First-principles data

orthorhombic CaTe₃Y₂ (Immm) by r2SCAN+rVV10 → colour CIELAB (L*) 39, colour CIELAB (a*) 11, colour CIELAB (b*) -13, colour CIELAB (C*) 17
hexagonal Fe₃Mn (P6₃/mmc) by r2SCAN meta-GGA → colour CIELAB (L*) 82, colour CIELAB (a*) -1, colour CIELAB (b*) 1, colour CIELAB (C*) 1